LAK on r2SCAN geometries run on Ga-Zn-O in the amorphous phase (Ga:Zn at. ratio 1:5), O atom (bonded to 4 Zn; 2.92 Å from the defect) (the lower in coupling of 2 such) at an O vacancy holding one H (charge +1; as H on metal; the missing O was bonded to 5 Zn; nearest metals Zn at 1.9 Å, Zn at 2.3 Å, Zn at 2.3 Å, Zn at 2.4 Å and Zn at 2.7 Å) (remark: such values missed their lab check; a learned potential made the glass) finished: quadrupole coupling C_Q of ¹⁷O = -4.08 MHz
r²SCAN run on amorphous Ga-Zn oxide (Ga:Zn = 1:1), O atom (neighbours Ga at 1.81 Å (which has 4 O), Zn at 1.91 Å (4 O), Zn at 1.93 Å (4 O); 3.2 Å from the defect) at an O vacancy holding one H (charge +1; as H on metal; the missing O was bonded to 2 Ga and 1 Zn; nearest metals Ga at 1.8 Å, Ga at 1.9 Å, Zn at 2.6 Å, Zn at 2.9 Å and Ga at 3.3 Å) (remark: such values missed their lab check; a learned potential made the glass) finished: quadrupole coupling C_Q of ¹⁷O = 5.22 MHz, field-gradient asymmetry η = 0.25